First-principles data

AlB2-type TaB2 [P6/mmm], +1.2% shear strain between [0001] and [11-20] by r2SCAN -> density of states within about 0.2 eV of the Fermi level 0.322 states/eV per atom, mean Fermi velocity 9.081 10⁵ m/s, energy relative to the unstrained cell 0.966 meV/atom, shear stress 2.695 GPa
Bi<sub>2</sub>SbGaS<sub>6</sub> [R3m, No. 160] by rVV10 -> volume 24.6 Å³ per atom
Sr<sub>3</sub>MoSe<sub>6</sub> [P2<sub>1</sub>/c, No. 14] by r2SCAN -> volume 28.4 Å³ per atom
Mn<sub>2</sub>Co<sub>2</sub>Al<sub>7</sub> [C2/m, No. 12], (001) plane strained biaxially by +1% by PBEsol (remark: doubtful: this method may have relaxed the cell to another structure than the given one) -> density of states within about 0.4 eV of the Fermi level 0.681 states/eV per atom, spin polarisation near the Fermi level -2.67 %, largest spin moment on one atom 0.100 μB
Rb2TaNbO6 [Imm2] by GLLB-SC -> theoretical band gap 4.73 eV
C<sub>16</sub>H<sub>28</sub>N<sub>2</sub>O<sub>2</sub>Hg [C2, No. 5] by LDA -> hole mass (harmonic mean over directions) 4.891 m_e
MnRu3 [Pmmn], -2.4% biaxial strain in the (001) plane by PET-OMat-S (machine-learned potential) -> energy relative to the unstrained cell 28.21 meV/atom, mean in-plane stress, positive in tension -14.92 GPa
LuPt<sub>7</sub> [Fm-3m, No. 225] by PET-OMAD-S (machine-learned potential) -> formation energy -0.43 eV per atom